H loss from adsorbed NH3 to give NH2* and H* on Ru(10-15) after preadsorption of 1.8 C5H5 per nm², slab area 1.69 × 10⁻¹⁴ cm² per cell; harmonic transition-state theory on optB88-vdW//rev-vdW-DF2 (remark: the same calculation in rev-vdW-DF2 missed its lab check on clean surfaces' barriers); 200 °C forward rate constant, log10(k/s⁻¹): 4.8; 300 °C forward rate constant, log10(k/s⁻¹): 6.2; 400 °C forward rate constant, log10(k/s⁻¹): 7.2; log10 of the reverse reaction rate per site in s⁻¹ at unit coverages and 300 °C: 0.0
formation of CH3* and OH* from CH3OH* on molybdenum (321) precovered with C6H6 at an areal density of 1.2 × 10¹⁴ cm⁻², slab area 1.67 × 10⁻¹⁴ cm² per cell; harmonic transition-state theory on RPBE//rev-vdW-DF2; 200 °C forward rate constant, log10(k/s⁻¹): 6.3; 300 °C forward rate constant, log10(k/s⁻¹): 7.7; 400 °C forward rate constant, log10(k/s⁻¹): 8.6; log10 of the reverse reaction rate per site in s⁻¹ at unit coverages and 300 °C: -11.6
reaction Rh(EtCp)(cod)* → Rh(cod)* + (EtCp)* on Rh(111) precovered with 7.6 O per nm², 1.57 nm² cell, cod: 1,5-cyclooctadiene; harmonic transition-state theory on r²SCAN+rVV10//rev-vdW-DF2 (remark: the same calculation in rev-vdW-DF2 missed its lab check on clean surfaces' barriers; includes a transfer of charge that depends on the cell, and is probably overstated; the layer has a lower arrangement that the search missed; the layer rearranges into a higher form than its reference, and a lower one may exist; the search may have missed a lower arrangement of the layer; the saddle is mainly another motion than the bond's breaking; the slab's lower magnetic state isn't used; may be too fast, as any rise to the separated fragments isn't counted); 200 °C forward rate constant, log10(k/s⁻¹): 2.2; 300 °C forward rate constant, log10(k/s⁻¹): 3.9; 400 °C forward rate constant, log10(k/s⁻¹): 5.1
the reaction SiH(CH3)3* → SiH(CH3)2* + CH3* on Ir(111) precovered with 7.8 Si per nm², 1.03 nm² cell; harmonic transition-state theory on optB88-vdW//rev-vdW-DF2 (remark: the same calculation in rev-vdW-DF2 missed its lab check on clean surfaces' barriers; may be too fast, as any rise to the separated fragments isn't counted); 200 °C forward rate constant, log10(k/s⁻¹): -1.8; 300 °C forward rate constant, log10(k/s⁻¹): 0.6; 400 °C forward rate constant, log10(k/s⁻¹): 2.3; log10 of the reaction probability per gas-surface collision at 300 °C: -10.6